Calculations on orthorhombic GaAl2Sb2As (Imm2) with GGA-PBE yield a density of 4.394 g/cm3, an average distance from each atom to its closest neighbor of 2.560 Å, a lattice constant a of 4.297 Å, a lattice constant b of 12.85 Å, a cell length c of 6.049 Å and a mean Sb-site bond distance (CN = 4) of 2.680 Å. With GGA-PBE, we obtain for monoclinic Ni4AgCuBi2 (Pm) a N(E) within ~0.2 eV of EF of 0.878 states/eV per atom. With revPBE, we obtain for In2Ga3P4As (Imm2) (+0.8% biaxial strain in the (010) plane) a harmonic mean of the directional hole effective masses of 0.149 m0. With GGA-PBE, we obtain for orthorhombic Fe3CoNi2P3 (Amm2) a density of states at the Fermi level of 0.805 states/eV per atom, a spin polarization around the Fermi energy of -75.05 % and a maximum atom-resolved spin moment of 1.683 Bohr magnetons. With CHGNet 0.3.0 (machine-learned potential), we obtain for rhombohedral MgCd2HgO4 (R3m) (remark: without LO-TO splitting) a highest Γ-point phonon frequency of 515 cm-1. With PET-MAD-S 1.6+D3(BJ) (machine-learned potential), we obtain for LuSc5Ta2O14 (C2) (+1.2% biaxial strain in the (001) plane) a mean atomic volume of 12 Å3/atom. With r²SCAN+SOC, we obtain for tetragonal YInF6 (P4/mmm) (biaxial ε∥ = -0.75%, (110) plane) a computed electronic band gap of 5.4 eV. Calculations on trigonal TaSbI (P3m1) with PBE+D3(BJ) yield a lattice constant a of 3.648 Å, a cell length c of 6.696 Å, a density of 9.247 g/cm3 and an average distance from each atom to its closest neighbor of 2.806 Å. Calculations on a two-dimensional structure of lead difluoride (PbF2) with GGA-PBE yield an average in-plane Young's modulus Y2D of 30.04 N/m. With GFN1-xTB (tight binding), we obtain for trigonal Sn5Ge3Si4 (P3m1) (under uniaxial strain of -4.5% in the [1-100] direction) a mean atomic volume of 27 Å3/atom. Calculations on hexagonal Fe6GaAs (P-6m2) (collinear AFM, moments changing sign from one (0001) plane to the next) with GGA-PBE yield a N(E) within ~0.2 eV of EF of 1.030 states/eV per atom, a spin polarization around the Fermi energy of 3.96 %, a maximum atom-resolved spin moment of 2.023 Bohr magnetons and an energy difference E − E(FM start) of 127.9 meV per Fe atom. With rev-vdW-DF2, we obtain for orthorhombic Al3B5N8 (Pmm2) (external pressure of 3 GPa) a lattice constant a of 5.436 Å, a lattice constant b of 5.854 Å, a cell length c of 4.817 Å, a density of 2.676 g/cm3, an average distance from each atom to its closest neighbor of 1.515 Å and a minimum first-shell distance around B of 1.383 Å. With SevenNet-0 (machine-learned potential), we obtain for BaCaHf2O6 (Fm-3m) a lowest optical phonon frequency at Γ (imaginary shown as negative) of -163.4 cm-1. Measurements on CdS (F-43m) find a band gap of 2.42 eV (sphalerite, 298 K). Calculations on cubic cadmium(II) sulfide (F-43m) with r²SCAN0 yield a computed minimum direct band gap of 3.070 eV. With LDA, we obtain for tetragonal LiFeP (P4/nmm) (uniaxial strain ∥ [001]: +3%, transverse dimensions constant) a N(E) within ~0.2 eV of EF of 0.512 states/eV per atom, an energy difference ΔE with respect to the unstrained lattice of 3.933 meV atom⁻¹ and a σ (uniaxial, tension positive) of 3.381 GPa. Calculations on alpha-gallia (biaxial ε∥ = -2%, (0001) plane) with GFN1-xTB (tight binding) yield a lowest optical phonon frequency at Γ (imaginary shown as negative) of 84.66 cm-1.